{"formula": "α-cristobalite SiO2(101) surface with 4.9 single silanol groups per nm²", "case": "band of the Hf-O stretch of O bonded to Ge and Hf (mixed with the Ge-O stretch of O bonded to Ge and Hf; one mode per cell) at the reacting site after the step Ge-O-H* + HfCl4 → Ge-O-HfCl3* + HCl (earlier: GeCl4 binds at O-H and loses Cl as HCl, then H2O replaces the grafted group's Cl with OH, releasing HCl (three times)), cell area 1.6 nm²", "xc": "GGA-PBEsol", "remark": "not checked against measurements; the product may have lower forms; rough, from few k-points", "integrated IR absorption intensity per cell, summed over both in-plane polarisations [km/mol]": 120}
{"formula": "hydroxylated monoclinic HfO2(001) surface (7.6 bridging OH/nm²)", "case": "C atom (bonded to O and 2 C, and to O of the surface) of intact adsorbed hexafluoroacetylacetone (enol), coverage = 0.95/nm2", "xc": "r2SCAN+rVV10", "remark": "at best metastable, as a reacted form is lower", "bond length d(C-O) [Å]": 1.41, "d_min(C–C) [Å]": 1.50, "maximum bond distance r_max(C–C) [Å]": 1.56, "adsorbate–substrate bond distance d(C–O) [Å]": 1.42, "Δz above the uppermost heavy atom of the adsorbate-free surface [Å]": 1.3}